- La4CSe3(010) slab (space group P2/c), 8.4 Å film: PBEsol calculated band gap 0.00 eV
- Ti3Te(111) slab (space group Pm-3m), 9.4 Å film: r2SCAN+SOC calculated band gap 0.00 eV